Computed values

Formula, Space group, Method, Remark, Heat of formation [eV atom⁻¹]
Cs2AgCuO4, Amm2, DFT-PBEsol, -, -0.88
ZrAlNb2C3, Cm, SCAN, doubtful: it includes the strain energy of another functional's geometry, -0.44